| crystal | space group | functional | remark | heat of formation [eV/atom] |
|---|---|---|---|---|
| CsHgTlCl6 | P312 | r²SCAN+SOC | doubtful: it includes the strain energy of another functional's geometry | -1.15 |